Simulation summary

When a surface Cu atom (bonded to 9 Cu, and to O of the adsorbate; 0.1 Å above the adsorbate-free surface's top heavy atom) beside intact adsorbed CF3COOH on pristine copper (111) substrate (coverage 1.14 per nm²) is calculated with r²SCAN ΔSCF on r²SCAN+rVV10 geometries (remark: its lab check passed, but had no case like this), the Cu 2p3/2 core-level binding energy relative to E_F (calibrated against one experimental peak) is 932.46 eV, the Cu 2p3/2 chemical shift referenced to the substrate's own Cu 2p3/2 line is -0.34 eV, the Cu 2p3/2 XPS shift due to initial-state effects, measured from the substrate's own peak is -0.31 eV and the relaxation contribution to the Cu 2p3/2 chemical shift with respect to the substrate peak is -0.03 eV.